DFT results

| Crystal | Space group | Theory | Result |
|---|---|---|---|
| Ce₂Tl₃RbSe₆ | #12 | r²SCAN+rVV10 | rubidium 4p occupation number per atom 6.0; mean energy of the filled rubidium 4p states measured from the valence band edge -10.52 eV; thallium 6s occupation number per atom 1.9; mean energy of the filled thallium 6s states measured from the valence band edge -4.62 eV; thallium 6p occupation number per atom 1.0; cerium 5d occupation number per atom 2.1 |
| Ge2Sb2Se5 | P-3m1 | r²SCAN+rVV10 | selenium 4p occupation number per atom 4.4; mean energy of the filled selenium 4p states measured from the valence band edge -3.38 eV |
| VCuRb₂I₆ | #5 | r²SCAN+U+rVV10 | iodine 5p occupation number per atom 5.5; mean energy of the filled iodine 5p states measured from the valence band edge -2.19 eV |
| Li4AgGaAl2 | P-4m2 | r2SCAN meta-GGA | silver 4d occupation number per atom 9.8; occupied Ag 4d band centre relative to EF -5.40 eV; gallium 4s occupation number per atom 1.1; occupied Ga 4s band centre relative to EF -6.67 eV; gallium 4p occupation number per atom 2.8; occupied Ga 4p band centre relative to EF -2.75 eV |
| Co₆UGe₆ | #191 | r2SCAN meta-GGA | uranium 6d occupation number per atom 3.3; occupied U 6d band centre relative to EF -4.37 eV; uranium 5f occupation number per atom 3.0; occupied U 5f band centre relative to EF -1.16 eV; cobalt 3d occupation number per atom 8.0; occupied Co 3d band centre relative to EF -1.86 eV |
| Zr3Ru2Rh | P4/mmm | r2SCAN meta-GGA | zirconium 4d occupation number per atom 2.9; occupied Zr 4d band centre relative to EF -3.14 eV; ruthenium 4d occupation number per atom 7.4; occupied Ru 4d band centre relative to EF -2.97 eV; rhodium 4d occupation number per atom 8.3; occupied Rh 4d band centre relative to EF -3.37 eV |
| FeCaP | #129 | r²SCAN+rVV10 | iron 3d occupation number per atom 6.8; occupied Fe 3d band centre relative to EF -3.03 eV; phosphorus 3p occupation number per atom 4.6; occupied P 3p band centre relative to EF -3.97 eV |
| Mo₂TmO₇F | #13 | r2SCAN meta-GGA | thulium 5d occupation number per atom 1.0; mean energy of the filled thulium 5d states measured from the valence band edge -3.28 eV; molybdenum 4d occupation number per atom 3.3; mean energy of the filled molybdenum 4d states measured from the valence band edge -3.87 eV; oxygen 2p occupation number per atom 4.7; mean energy of the filled oxygen 2p states measured from the valence band edge -2.16 eV |
| AmMnCsSe₃ | #63 | r²SCAN+rVV10 | cesium 5p occupation number per atom 6.0; mean energy of the filled cesium 5p states measured from the valence band edge -8.51 eV; manganese 3d occupation number per atom 5.3; mean energy of the filled manganese 3d states measured from the valence band edge -3.02 eV; americium 6d occupation number per atom 2.1; americium 5f occupation number per atom 6.4 |
| TlPuO₅As | #15 | r²SCAN+U | plutonium 5f occupation number per atom 4.8; mean energy of the filled plutonium 5f states measured from the valence band edge -1.32 eV; arsenic 4s occupation number per atom 0.5; mean energy of the filled arsenic 4s states measured from the valence band edge -9.04 eV; arsenic 4p occupation number per atom 1.2; mean energy of the filled arsenic 4p states measured from the valence band edge -5.54 eV |
| CrCmO4Cl | C2/m | r2SCAN meta-GGA | chromium 3d occupation number per atom 3.9; mean energy of the filled chromium 3d states measured from the valence band edge -4.73 eV; occupation number n_6d per Cm atom 1.1; center of gravity of occupied Cm 6d states relative to the valence band edge Ev -3.29 eV; occupation number n_5f per Cm atom 7.1; center of gravity of occupied Cm 5f states relative to the valence band edge Ev -1.12 eV |
| tetragonal antiperovskite Cr₃AsN | - | r2SCAN meta-GGA | nitrogen 2p occupation number per atom 4.2; occupied N 2p band centre relative to EF -5.92 eV |
| SrSbO₂F | #11 | r2SCAN meta-GGA | antimony 5s occupation number per atom 1.5; mean energy of the filled antimony 5s states measured from the valence band edge -6.43 eV; antimony 5p occupation number per atom 1.6; mean energy of the filled antimony 5p states measured from the valence band edge -3.42 eV; oxygen 2p occupation number per atom 5.1; mean energy of the filled oxygen 2p states measured from the valence band edge -2.96 eV |
| Hf8C3P2N3 | P-3m1 | r2SCAN meta-GGA | nitrogen 2p occupation number per atom 4.1; occupied N 2p band centre relative to EF -5.66 eV |
| C₇H₁₂N₁₂O₄S | #2 | r²SCAN+rVV10 | carbon 2p occupation number per atom 2.5; mean energy of the filled carbon 2p states measured from the valence band edge -5.55 eV; hydrogen 1s occupation number per atom 0.5; mean energy of the filled hydrogen 1s states measured from the valence band edge -6.32 eV; oxygen 2p occupation number per atom 4.7; mean energy of the filled oxygen 2p states measured from the valence band edge -3.48 eV |
| SrRh₆SiBi₃ | #187 | r2SCAN meta-GGA | bismuth 6p occupation number per atom 3.3; occupied Bi 6p band centre relative to EF -3.97 eV |
| alpha-sodium thioantimonate | - | r2SCAN meta-GGA | antimony 5s occupation number per atom 1.3; mean energy of the filled antimony 5s states measured from the valence band edge -10.41 eV; antimony 5p occupation number per atom 2.5; sulfur 3p occupation number per atom 4.9; mean energy of the filled sulfur 3p states measured from the valence band edge -1.62 eV |
| YbNaFr₂I₆ | #225 | r²SCAN+rVV10 | ytterbium 5d occupation number per atom 2.1; ytterbium 4f occupation number per atom 13.3; occupied Yb 4f band centre relative to EF -1.59 eV; iodine 5p occupation number per atom 5.5; occupied I 5p band centre relative to EF -1.21 eV |
| ZnRh₆Mg | #12 | r2SCAN meta-GGA | rhodium 4d occupation number per atom 8.4; occupied Rh 4d band centre relative to EF -2.67 eV; zinc 3d occupation number per atom 10; occupied Zn 3d band centre relative to EF -7.10 eV |
| AlCu₃Sc₂ | #194 | r2SCAN meta-GGA | scandium 3d occupation number per atom 1.9; occupied Sc 3d band centre relative to EF -1.88 eV; copper 3d occupation number per atom 9.7; occupied Cu 3d band centre relative to EF -3.38 eV; aluminum 3p occupation number per atom 3.0; occupied Al 3p band centre relative to EF -2.75 eV |
| C₁₀H₁₂Co₂N₂O₁₀ | #14 | r²SCAN+rVV10 | nitrogen 2p occupation number per atom 3.2; mean energy of the filled nitrogen 2p states measured from the valence band edge -5.47 eV; hydrogen 1s occupation number per atom 0.5; mean energy of the filled hydrogen 1s states measured from the valence band edge -7.06 eV; cobalt 3d occupation number per atom 7.2; mean energy of the filled cobalt 3d states measured from the valence band edge -1.85 eV |
| Ba2SbCl | Pnma | r²SCAN+rVV10 | barium 5p occupation number per atom 5.9; mean energy of the filled barium 5p states measured from the valence band edge -13.80 eV; antimony 5s occupation number per atom 1.8; mean energy of the filled antimony 5s states measured from the valence band edge -7.83 eV; antimony 5p occupation number per atom 5.0; mean energy of the filled antimony 5p states measured from the valence band edge -1.02 eV |
| Ga₂Pt₃Sc | #194 | r2SCAN meta-GGA | gallium 4p occupation number per atom 2.3; occupied Ga 4p band centre relative to EF -4.33 eV |
| PuTh₂Se₃ | #164 | r²SCAN+rVV10 | selenium 4p occupation number per atom 4.2; occupied Se 4p band centre relative to EF -4.90 eV |